DFT results

Calculations on akimotoite (magnesium metasilicate) with GGA-PBE yield an electron effective mass m* of 0.39 m₀.

With GGA-PBE, we obtain for cubic Ba₃SrCl₈ (space group Pm3̄m) an electron effective mass m* of 0.38 m₀.

Calculations on cristobalite-type BAsO4 (space group I-4) (at 5 GPa) with mBJ yield an electron effective mass m* of 0.88 m₀.

Calculations on rutile tin(IV) oxide (external pressure of 3 GPa) with GLLB-SC yield an electron effective mass m* of 0.25 m₀. In experiments on SnO2 (P42/mnm) at ambient pressure, the electron mass is 0.3 m_e (density-of-states).

With GGA-PBEsol, we obtain for zinc-blende ZnSe (space group F4̄3m) (external pressure of 0.5 GPa) an electron effective mass m* of 0.09 m₀. Measurements on ZnSe (zincblende, F-43m) at ambient pressure find an electron mass of 0.14 m_e.

With r²SCAN, we obtain for KO3Br (space group R3m) an electron effective mass m* of 0.66 m₀.

Calculations on zinc-blende boron monophosphide with PBEsol+D3(BJ) yield an electron effective mass m* of 0.30 m₀. In the lab, it shows an electron mass of 0.67 m_e (zincblende, 300 K).

Calculations on scheelite SrWO4 (space group I41/a) with r²SCAN yield an electron effective mass m* of 3.17 m₀.

With LDA (VWN), we obtain for trigonal ScYAlN₃ (space group P3m1) (remark: doubtful: the gap is so narrow that the bands may be inverted) an electron effective mass m* of 0.27 m₀.

With r²SCAN, we obtain for trigonal BaAlGeH (space group P3m1) an electron effective mass m* of 0.46 m₀.

With GGA-PBEsol, we obtain for trigonal ZnSiN₂ (zinc silicon nitride) (space group P3m1) ((0001) biaxial strain, ε = +2%) an electron effective mass m* of 0.21 m₀.

With GGA-PBEsol, we obtain for cubic boron monoarsenide (space group F4̄3m) ((001) biaxial strain, ε = +1.5%) an electron effective mass m* of 0.30 m₀.

Calculations on cubic Rb₃KF₄ (space group Pm3̄m) with rSCAN yield an electron effective mass m* of 0.49 m₀.

With GGA-PBEsol, we obtain for argutite (germanium(IV) oxide) an electron effective mass m* of 0.23 m₀.

Calculations on trigonal CaAlSiH (space group P3m1) with revPBE+D3(BJ) (remark: doubtful: the gap is so narrow that the bands may be inverted) yield an electron effective mass m* of 0.26 m₀.

With GGA-PBEsol, we obtain for rhombohedral GaScAl₂N₄ (space group R3̄m) an electron effective mass m* of 0.46 m₀.

With GGA-PBEsol, we obtain for tetragonal Sc₂AlN₃ (space group I4/mmm) ([001] axis strained by +4.5%, remaining dimensions unchanged) an electron effective mass m* of 0.19 m₀.

With GGA-PBEsol, we obtain for rhombohedral B₂AsSb (space group R3m) (+3% [0001] uniaxial strain) an electron effective mass m* of 0.31 m₀.

With GLLB-SC, we obtain for trigonal CdZnSSe (space group P3m1) an electron effective mass m* of 0.14 m₀.

Calculations on zircon-type calcium chromate(VI) with GGA-PBEsol yield an electron effective mass m* of 1.28 m₀.

Calculations on rhombohedral LiNCO (space group R3m) with TASK yield an electron effective mass m* of 2.07 m₀.

Calculations on rhombohedral NaTlS₂ (space group R3̄m) with DFT-LDA yield an electron effective mass m* of 0.36 m₀.

With GGA-PBE, we obtain for zinc-blende cadmium monosulfide (space group F4̄3m) (external pressure of 2 GPa) an electron effective mass m* of 0.12 m₀. In experiments on CdS (phase not stated) at ambient pressure, the electron mass is 0.21 m_e (weighted average over directions).

Calculations on GeSiC2 (space group R3m) (+0.8% biaxial strain in the (0001) plane) with GFN1-xTB (tight binding) yield an electron effective mass m* of 0.35 m₀.